First-principles data

According to MS2, TiMoRu2 [P4/mmm] has a formation energy from the elements of -0.3 eV per atom.